Calculated properties

B3LYP-D4/C-PCM with no outer waters predicts that the Ir(OH)₆³⁻ ion in water solution (oct., spin mult. 1) has a bond length R(Ir–OH) of 2.092 Å.